Computed values

Within r2SCAN+D3(BJ), Lu at the Ba position (Lu_Ba) (site 3 of 3) in γ-Ta2Ba4O9 [P6_3/m] (1 in 8) (remark: doubtful: it includes the strain energy of another functional's geometry) is found to have an energy of substitution of 0.52 eV.

Within hybrid DFT (HSE06), Li substituting for Ru in RuN2 [Pnnm] (1 in 8) (remark: doubtful: it includes the strain energy of another functional's geometry) is found to have an energy of substitution of -0.47 eV.

Sn at the In position (Sn_In) (site 2 of 3) in AlGa3In3Sb7 [Cm] (1 in 9) was studied in DFT (r2SCAN) (remark: doubtful: the k-mesh, or the interpolation on it, may be too coarse), where its energy of substitution equals 0.86 eV.

Mg at the Ti position (Mg_Ti) in NbTiGe [P4/nmm] (1 in 8) was studied in hybrid DFT (HSE06), where its energy of substitution equals 1.78 eV.

Within hybrid DFT (HSE06), S substituting for N (site 2 of 3) in Ca2MoN3 [P-1] (1 in 18) is found to have an energy of substitution of 0.51 eV.

Cu at the Ag position (Cu_Ag) (next to 6 Ag and 6 Pt) in Ag3Pt2 [R-3m] (1 in 21) was studied in DFT (r2SCAN), where its energy of substitution equals 0.03 eV.

Ga at the Al position (Ga_Al) (next to 6 Al, 3 Co, 4 Ir and 1 Pt) in Al5PtCo2Ir2 [P-1] (1 in 15) was studied in hybrid DFT (HSE06), where its energy of substitution equals 0.98 eV.

Within hybrid DFT (HSE06), P at the Se position (P_Se) (site 1 of 4) in Zn4HgSSe4 [R3m] (1 in 12) (remark: doubtful: it includes the strain energy of another functional's geometry) is found to have an energy of substitution of 2.34 eV.